| Compound | Symmetry | experiment | Theory | Calculated Eg [eV] |
|---|---|---|---|---|
| gamma-TeO2 | P212121 | TeO2 (α, P41212): optical gap 3.75 eV | DD-RSH-CAM with spin-orbit coupling | 5.16 |
| rhombohedral Mg2NBr | R-3m, #166 | - | HSE06 hybrid DFT | 3.29 |
| GdRh3Se | Pm-3m | - | r2SCAN meta-GGA | 0.00 |
| tetragonal Gd2HfO4Te | P4/mmm, #123 | - | DFT (PBE) | 1.20 |
| rhombohedral TlAtF6 | R-3, #148 | - | HSE06 hybrid DFT | 5.18 |
| monoclinic CuNi2O3 | C2/m, #12 | - | r2SCAN meta-GGA | 0.96 |
| cubic Ag3TaS4 | I-43m, #217 | - | HSE06 hybrid DFT | 1.93 |
| trigonal BaPb2F6 | P321, #150 | - | PBE0 | 5.30 |
| cubic Rb2LiAlF6 | Fm-3m, #225 | - | PBE0 | 10.53 |
| monoclinic K2TlBiCl6 | Pc, #7 | - | HSE06 hybrid DFT | 4.83 |
| cubic Ru2ZrSi | Fm-3m, #225 | - | HSE06 hybrid DFT | 0.94 |
| defect chalcopyrite HgAl2Te4 | - | - | HSE06 with spin-orbit coupling | 1.68 |
| YOBr | P4/nmm | - | HSE06 hybrid DFT | 5.69 |
| tetragonal Li5MnN4 | P-42m, #111 | - | r2SCAN meta-GGA | 0.47 |
| rhombohedral LiO2 (lithium superoxide) | R-3m, #166 | - | HSE06 hybrid DFT | 0.00 |
| tetragonal Bi2O2Te (bismuth oxytelluride) | I4/mmm, #139 | - | HSE06 hybrid DFT | 0.30 |
| Hg2As2O3 | I213 | - | HSE06+D3 | 0.00 |
| tetragonal Cs2BiInBr6 | I4/m, #87 | - | HSE06 hybrid DFT | 1.41 |
| SrLu2PtO5 | P4/mbm | - | HSE06 hybrid DFT | 4.37 |
| RbCaCl3 | R-3c | - | DD-r2SCANH with spin-orbit coupling | 8.79 |
| tetragonal Mn5NiRhPd | P4/mmm, #123 | - | r2SCAN meta-GGA | 0.00 |
| carbon dioxide-V | - | - | HSE06 hybrid DFT | 10.06 |
| orthorhombic Ra2ScNbO6 | Pma2, #28 | - | HSE06 hybrid DFT | 3.63 |
| tetragonal Hf5MoSi4 | P4/m, #83 | - | r2SCAN meta-GGA | 0.00 |